First-principles data

Q: What does r2SCAN meta-GGA give for CuHg2AlS4 (I-42m, No. 121)?
A: The modulus of rigidity (G) is 21 GPa and the modulus of elasticity in tension is 59 GPa.

Task: estimate the derived from r2SCAN and from AFQMC on cohesion (with the RPA's size correction) result for thortveitite-type Mg2As2O7 (C2/m).
Answer: AFQMC cohesive energy density 0.3986 eV/Å³

Q: What does r2SCAN meta-GGA give for a KTlSe3(110) slab (P21/c, No. 14)?
A: The γ_surf is 0.10 J/m2.

Q: What does PBEsol+DMFT at 600 K, paramagnetic give for Ti9O2N4 (P-3c1, No. 165)?
A: The DMFT mass enhancement is 1.18, the Sommerfeld parameter γ per f.u. in dynamical mean-field theory (DMFT) is 21.0 mJ/(mol K²), the instantaneous on-site magnetic moment m_inst (DMFT) is 1.535 Bohr magnetons, the DMFT local moment m_loc on long timescales is 0.09 Bohr magnetons and the Eg (DMFT, paramagnetic) is 0.0 eV.

Task: estimate the r2SCAN meta-GGA result for YNb2O5N (P1).
Answer: atomic volume 12.3 Å3/atom

Task: estimate the r2SCAN meta-GGA result for the (130) surface of LaSnBi (Cmcm).
Answer: WF 3.73 eV

Q: What does r2SCAN meta-GGA give for Fe3Rh (P4/mmm, No. 123)?
A: The modulus of rigidity (G) is 93 GPa and the modulus of elasticity in tension is 241 GPa.

Q: What does r2SCAN+rVV10 give for B1 YBi?
A: The atomic volume is 31.1 Å3/atom.

Q: What does r2SCAN meta-GGA give for HfCr2B2 (I4/mmm)?
A: The shear strain at peak stress is 25 % and the ideal shear strength on the (001) plane along the a axis is 40.6 GPa.

Task: estimate the r2SCAN+rVV10 result for Si2(CN2)N2 (Aea2, No. 41).
Answer: calculated density 2.25 g/cc, energy relative to competing phases 101 meV atom⁻¹ and cohesive energy 6.02 eV atom⁻¹

Task: estimate the r2SCAN meta-GGA result for LiBeBO3 (P-1, No. 2).
Answer: B0 104 GPa

Task: estimate the r2SCAN meta-GGA result for the (10-13) surface of CrN2 (P63/mmc) (no spin).
Answer: γ_surf 2.68 J/m2